Q: What does MS0 give for AlIn4N5 (Cm, #8) (-1.5% biaxial strain in the (001) plane, other dimensions held)?
A: The calculated band gap Eg is 0.36 eV.